When the (110) chalcopyrite ZnSnP₂ surface is calculated with r2SCAN+rVV10, the surface energy σ is 1.0 J/m^2.
We ran r2SCAN on the (201̄) Ba₂Cu₂S₃ surface [C2/m] and found that its surface energy σ is 0.3 J/m^2.
We ran r2SCAN on the (10-12) surface of YRh5 [P6/mmm] and found that its surface energy σ is 2.1 J/m^2.
When the (010) Ag₂HgSiS₄ surface [Pmn2₁] is calculated with r2SCAN+rVV10, the surface energy σ is 0.3 J/m^2.